PtTe [R-3m, No. 166] by r2SCAN+rVV10 → formation energy from the elements -0.37 eV per atom
KBiP2Se6 [P21] by r2SCAN → formation energy from the elements -0.49 eV per atom